Simulation summary

- Mn<sub>4</sub>Fe<sub>4</sub>Pt in I4/mmm, tetragonal: DFT (r2SCAN) DOS near E<sub>F</sub> (about ±0.2 eV) 0.939 states/eV per atom, DOS spin polarization near E<sub>F</sub> 33.42 %, max. atomic spin moment m<sub>s</sub> 2.411 μ_B
- CaLaGdCu<sub>6</sub> in P-6m2, hexagonal: HISS magnetic moment per atom 0.85 μB/atom